Simulation summary

## one Ga atom on free-standing monolayer 1H-MoS2 with one S vacancy in the upper face, at the transition state for passing through
r²SCAN+rVV10 results
atom height above the monolayer mid-plane: -0.51 angstrom
net atomic charge of Ga from Bader analysis: 0.42 e
μ_Ga (Hirshfeld): 0.03 Bohr magnetons
total magnetisation: 1 Bohr magnetons
nearest-neighbor Ga–S distance: 2.16 angstrom
nearest-neighbor Ga–Mo distance: 2.34 angstrom

## one Pt atom on free-standing monolayer 1T-SnS2 with one S vacancy in the upper face, where it lands from above
r²SCAN+rVV10 results
remark: this method missed its lab check
atom height above the monolayer mid-plane: 1.50 angstrom

## single Cr atom on suspended single-layer 1H-NbS₂ with one V_S in the top face, where it lands from below
rev-vdW-DF2 results
remark: the same calculation in r2SCAN+rVV10 missed its lab check
atom height above the monolayer mid-plane: -2.14 angstrom

## one Al atom on free-standing monolayer 1H-MoS2 with a vacancy of one Mo and three of its S neighbours (cut from the upper face), where it lands from below
r²SCAN+rVV10 results
remark: this method missed its lab check
atom height above the monolayer mid-plane: -1.06 angstrom

## one Ag atom on free-standing monolayer 1H-WSe2 with two neighbouring Se vacancies in the upper face, where it lands from below
r²SCAN+rVV10 results
remark: this method missed its lab check
atom height above the monolayer mid-plane: -3.61 angstrom

## one magnesium atom on an unsupported GaSe monolayer with one selenium vacancy on the upper side, at the transition state for passing through
r²SCAN+rVV10 results
atom height above the monolayer mid-plane: -0.70 angstrom
net atomic charge of Mg from Bader analysis: 1.61 e
μ_Mg (Hirshfeld): 0.00 Bohr magnetons
total magnetisation: 0 Bohr magnetons
nearest-neighbor Mg–Ga distance: 2.55 angstrom
nearest-neighbor Mg–Se distance: 2.61 angstrom

## one nickel atom on an unsupported GaS monolayer with one sulfur vacancy on the upper side, at its deepest site
r²SCAN+rVV10 results
atom height above the monolayer mid-plane: 0.51 angstrom
net atomic charge of Ni from Bader analysis: -0.59 e
μ_Ni (Hirshfeld): 0.00 Bohr magnetons
total magnetisation: 0 Bohr magnetons
nearest-neighbor Ni–Ga distance: 2.22 angstrom

## one indium atom on an unsupported 1T-phase SnS₂ monolayer with one sulfur vacancy on the upper side, at its deepest site
r²SCAN+rVV10 results
atom height above the monolayer mid-plane: -0.92 angstrom
net atomic charge of In from Bader analysis: 1.33 e
μ_In (Hirshfeld): 0.01 Bohr magnetons
total magnetisation: 1 Bohr magnetons
nearest-neighbor In–S distance: 2.43 angstrom

## one Al atom on free-standing monolayer 1H-WSe2 with a vacancy of one W and three of its Se neighbours (cut from the upper face), at its deepest site
r²SCAN+rVV10 results
atom height above the monolayer mid-plane: 0.00 angstrom
net atomic charge of Al from Bader analysis: 1.77 e
μ_Al (Hirshfeld): 0.04 Bohr magnetons
total magnetisation: 1 Bohr magnetons
nearest-neighbor Al–Se distance: 2.44 angstrom
nearest-neighbor Al–W distance: 2.71 angstrom

## single Ag atom on suspended single-layer 1H-WS₂ with one V_S in the top face, at the transition state for passing through
r²SCAN+rVV10 results
atom height above the monolayer mid-plane: -1.10 angstrom
net atomic charge of Ag from Bader analysis: 0.04 e
μ_Ag (Hirshfeld): 0.03 Bohr magnetons
total magnetisation: 1 Bohr magnetons
nearest-neighbor Ag–S distance: 2.28 angstrom
nearest-neighbor Ag–W distance: 2.47 angstrom

## single Pt atom on freestanding monolayer 1H-WSe₂ with a V_W defect, where it lands from above
r²SCAN+rVV10 results
remark: this method missed its lab check
atom height above the monolayer mid-plane: 0.22 angstrom

## one manganese atom on an unsupported 1T-phase HfSe₂ monolayer with one selenium vacancy on the upper side, where it lands from above
r²SCAN+rVV10 results
remark: this method missed its lab check
atom height above the monolayer mid-plane: 2.01 angstrom

## one Ir atom on free-standing monolayer 1T-HfS2 with one S vacancy in the upper face, where it lands from above
r²SCAN+rVV10 results
remark: this method missed its lab check
atom height above the monolayer mid-plane: 1.61 angstrom

## single Pt atom on free-standing monolayer 1H-MoTe₂ with one Te of the top layer substituted by O, at its deepest site
r²SCAN+rVV10 results
atom height above the monolayer mid-plane: -0.59 angstrom
net atomic charge of Pt from Bader analysis: -0.68 e
μ_Pt (Hirshfeld): 0.00 Bohr magnetons
total magnetisation: 0 Bohr magnetons
nearest-neighbor Pt–Te distance: 2.59 angstrom
nearest-neighbor Pt–Mo distance: 2.62 angstrom

## Cu adatom on free-standing 1T-phase PtSe₂ monolayer with a single Pt monovacancy, at the transition state for passing through
r²SCAN+rVV10 results
atom height above the monolayer mid-plane: 2.32 angstrom
net atomic charge of Cu from Bader analysis: 0.42 e
nearest-neighbor Cu–Se distance: 2.33 angstrom
sheet distortion energy (E_dist): 0.29 eV

## one strontium atom on an unsupported 1T-phase SnS₂ monolayer with one sulfur vacancy on the upper side, at the transition state for passing through
r²SCAN+rVV10 results
remark: the highest hop lies on one face, not in the crossing
atom height above the monolayer mid-plane: -3.41 angstrom
net atomic charge of Sr from Bader analysis: 1.57 e
μ_Sr (Hirshfeld): 0.00 Bohr magnetons
total magnetisation: 0 Bohr magnetons
nearest-neighbor Sr–S distance: 2.73 angstrom
sheet distortion energy (E_dist): 3.23 eV